{"formula": "hexagonal TiSiC₂", "sg": "P6₃mc", "xc": "MACE-MPA-0 (machine-learned potential)", "remark": "without LO-TO splitting", "highest zone-center phonon [cm-1]": 635}
{"formula": "tetragonal TaNbGe", "sg": "I4/mmm", "xc": "HSE12s", "remark": "without LO-TO splitting", "highest zone-center phonon [cm-1]": 263}